* O interstitial in an amorphous In-Zn mixed oxide (In:Zn = 2:1 by moles of metal), at a site where it rests at charge 0 as a peroxide ion, with O bonded to Zn at 1.96 Å, In at 2.20 Å, In at 2.56 Å, and O bonded to Zn at 2.03 Å, In at 2.23 Å: HSE (remark: a learned potential made the glass; not checked against measurements, and a related check on crystals missed; a single hole may be bound too weakly; one site in one model) (0/−) charge transition level below the CBM 0.21 eV, (−/2−) charge transition level below the CBM 0.61 eV, (0/−) charge transition level above the VBM 1.61 eV, (−/2−) charge transition level above the VBM 1.21 eV
* amorphous HfO2 film surface with an areal OH density of 6.7/nm², reaction Hf(NMe2)4 → HfC8H24N4(H)* (in which the surface's O-H bond parts, with what it took from the surface in brackets; Hf(NMe2)4 = tetrakis(dimethylamido)hafnium) at a full inhibitor layer of butylamine (bound by BuNH2 + OH* → C4H10N* + H2O; 4.2 per nm²), less one molecule per cell,, 1.19 nm² cell: ωB97M-V//r²SCAN+rVV10 (remark: not checked against measurements; one patch of a glass that a learned potential made; the top may be a constrained point on the way into the layer) ΔE_TS (vs. separated reactants) -0.47 eV, E_TS(inhibited) − E_TS(uninhibited), each at its best site 2.17 eV